formula & space group & theory & E$_{form}$ [eV per atom] \\
\hline
tetragonal Rb$_2$YbMgBi$_2$ & P-4m2 & r2SCAN+rVV10 & -0.72 \\
tetragonal Y$_2$Rh$_5$Ge$_2$Bi & P4/mbm & DFT (r2SCAN) & -0.76 \\